First-principles data

Compound & System & Theory & Remark & Result \\
\hline
O interstitial near the o-Hf0.5Zr0.5O2(100)/a-Al2O3 interface & 0.6 Å into the orthorhombic Hf0.5Zr0.5O2 from interface 1, bonded to 1 Hf + 1 O + 1 Zr at charge 0, bonded to 2 Al + 1 Hf + 1 Zr at charge -2 & DFT-r2SCAN & one site in one model; a metastable level in HSE06; the defect moves or rebonds away from this site; its depth differs with its charge; the same calculation in HSE06 missed its lab check & trap energy above the o-Hf0.5Zr0.5O2 valence band maximum, -1/-2 transition 1.29 eV \\
O interstitial near the o-Hf0.5Zr0.5O2(100)/a-SiO2 interface & in a-SiO2, 0.8 Å from interface 2, nearest neighbours 1 O + 1 Si (q = +2) and 1 Hf + 2 Si (q = -2) & HISS & one site in one model; not converged with the cell's size; the same calculation in HSE06 missed its lab check & trap energy above the o-Hf0.5Zr0.5O2 valence band maximum, 0/-2 transition 3.44 eV \\